Computed values

Y4In2O (P21/m, no. 11) ((001)-plane biaxial strain: -2%) was studied in GGA-PBEsol, where its cell volume per atom equals 25 A^3/atom.
Within DD-RSH-CAM, Ag2AsOF5 (Imm2, no. 44) ((001)-plane biaxial strain: +1%) is found to have a theoretical energy gap of 6.5 eV.
Ta2Co2AlSb (I-42d, no. 122) was studied in HSE06, where its E_form equals -0.3 eV atom⁻¹.
Within PET-OMAD-S+D3(BJ) (machine-learned potential), Hf4SnS7Se3 (P3m1, no. 156) is found to have an isotropic shear modulus μ (Hill approximation) of 31.41 GPa, a Hill-averaged Young's modulus of 76.78 GPa, a stiffness matrix element C11 of 132.7 GPa, a stiffness matrix element C12 of 28.70 GPa, a stiffness matrix element C13 of 16.28 GPa and a stiffness matrix element C33 of 60.26 GPa.
SnH3Br (Cmc21) was studied in r2SCAN-L, where its directional harmonic mean hole mass ⟨1/mh*⟩⁻¹ equals 1.482 mₑ.
Within DD-RSH-CAM, SeO2Cl2 (Fdd2, no. 43) (under 2 GPa) is found to have a theoretical minimum direct band gap of 5.730 eV.
Within GGA-PBEsol, SrBi2SnO6 (R3, no. 146) ((10-10)-plane biaxial strain: -2.4%) is found to have a cell volume per atom of 15 A^3/atom.
CoRu2Sb (Fm-3m, no. 225) ((111)-plane biaxial strain: +2%) was studied in rVV10, where its magnetic moment per atom equals 0.7 μB/atom.